According to r²SCAN+Gutzwiller, Co3Ga2Ge (Cmmm) has a Gutzwiller mass enhancement m*/m of 1.20 and a r.m.s. on-site magnetic moment per Cartesian component at the largest-moment site (Gutzwiller method) of 1.312 μ_B.
According to r²SCAN+Gutzwiller, La₃Ni₂In₇ (Cmmm) has a Gutzwiller mass enhancement m*/m of 1.00 and a r.m.s. on-site magnetic moment per Cartesian component at the largest-moment site (Gutzwiller method) of 0.63 μ_B.